{"formula": "V₃Al₃N₈", "sg": "No. 6", "xc": "PBEsol", "remark": "doubtful", "CBM effective mass [m0]": 2.36}
{"formula": "TiHfO₄", "sg": "No. 4", "case": "+0.5% uniaxial strain parallel to [100]", "xc": "PBEsol", "remark": "doubtful", "CBM effective mass [m0]": 2.28}
{"formula": "GaYPbO₄", "sg": "No. 107", "xc": "PBE", "CBM effective mass [m0]": 0.37}
{"formula": "cubic perovskite CdCsF₃", "sg": "No. 221", "case": "ε = +3.6% along [001], all other strain components zero", "xc": "GLLB-SC", "CBM effective mass [m0]": 0.49}
{"formula": "SnHgCdTe₄", "sg": "No. 82", "xc": "PBE", "CBM effective mass [m0]": 0.05}
{"formula": "Au₃AgO₂", "sg": "No. 166", "case": "+0.75% equibiaxial strain in (0001)", "xc": "PBEsol", "CBM effective mass [m0]": 0.72}
{"formula": "AlGa₄Sb₅", "sg": "No. 82", "xc": "PBE", "CBM effective mass [m0]": 0.02}
{"formula": "BaSrHfZrO6", "sg": "R-3m", "case": "-1% uniaxial strain along [1-100]", "xc": "PBEsol", "CBM effective mass [m0]": 0.48}
{"formula": "MoO₃", "case": "sheet, both in-plane lattice constants changed by +2.25%", "xc": "PBE", "CBM effective mass [m0]": 0.97}
{"formula": "Bi2S2ICl", "sg": "Pmn21", "xc": "LDA", "CBM effective mass [m0]": 0.39}
{"formula": "SnHfSr₂O₆", "sg": "No. 83", "xc": "PW91", "CBM effective mass [m0]": 0.45}
{"formula": "GaSc₄N₅", "sg": "No. 166", "xc": "LDA", "remark": "doubtful: the gap is so narrow that the bands may be inverted", "CBM effective mass [m0]": 0.29}
{"formula": "MoCrO₆", "case": "sheet, both in-plane lattice constants changed by +1%", "xc": "PBEsol", "CBM effective mass [m0]": 0.99}
{"formula": "Zn₃CdTe₄", "sg": "No. 156", "case": "+2.4% biaxial strain parallel to (0001), zero out-of-plane strain", "xc": "PBEsol", "CBM effective mass [m0]": 0.07}
{"formula": "Zr₂SrBaO₆", "sg": "No. 225", "case": "at 4 GPa", "xc": "PBE", "CBM effective mass [m0]": 0.50}
{"formula": "HfO₂", "sg": "No. 60", "xc": "r2SCAN", "CBM effective mass [m0]": 1.01}
{"formula": "Sn₂ScCuO₆", "sg": "No. 146", "xc": "LDA+U", "CBM effective mass [m0]": 0.28}
{"formula": "Ba2ScNbO6", "sg": "Pmm2", "case": "-1.2% biaxial strain in the (010) plane", "xc": "PBEsol", "remark": "doubtful", "CBM effective mass [m0]": 0.80}
{"formula": "Mg3FeSi2O8", "sg": "Pmc21", "case": "+1.5% uniaxial strain along [010]", "xc": "PBEsol", "remark": "doubtful: the gap is so narrow that the bands may be inverted", "CBM effective mass [m0]": 3.66}
{"formula": "AlGa₂ScN₄", "sg": "No. 6", "xc": "PBEsol", "CBM effective mass [m0]": 0.27}
{"formula": "Hf3SSe5", "sg": "R3", "case": "-0.5% biaxial strain in the (0001) plane", "xc": "SCAN", "CBM effective mass [m0]": 0.48}
{"formula": "YbGeBiCl", "sg": "No. 160", "xc": "rev-vdW-DF2", "CBM effective mass [m0]": 0.23}
{"formula": "Sn₂S₃Se", "sg": "No. 156", "case": "-2.4% equibiaxial strain in (0001)", "xc": "PBEsol+D3", "CBM effective mass [m0]": 0.31}
{"formula": "CdMgGe₂O₆", "sg": "No. 31", "case": "keeping the MgCdSn₂O₆ lattice", "xc": "PBE", "CBM effective mass [m0]": 0.18}